Simulation summary

A surface Rh atom (bonded to 9 Rh, and to Cl of the adsorbate; level with the adsorbate-free surface's top heavy atom; one of 3 alike) beside intact adsorbed SiCl4 on adsorbate-free Rh(111) (coverage 1.01 per nm²) was studied in RPBE ΔSCF on r²SCAN+rVV10 geometries (remark: its lab check passed, but had no case like this; at best metastable, as a reacted form is lower), where its Rh 3d5/2 core-level binding energy relative to E<sub>F</sub> (calibrated against one experimental peak) equals 306.77 eV and its Rh 3d5/2 BE shift from the substrate signal equals -0.45 eV.